Simulation summary

Crystal; System; Method; Average Yb–C bond length [angstrom]; Shortest C···H contact between neighbouring molecules [angstrom]; Shortest nonbonded H...H distance between molecules [angstrom]; Shortest nonbonded C...C distance between molecules [angstrom]; Shortest Yb···C contact between neighbouring molecules [angstrom]
Yb(C5H5)3 (solid); molecular crystal, P212121, Z = 4 (primitive cell); rev-vdW-DF2; 2.641; 2.65; 2.20; 3.37; 3.95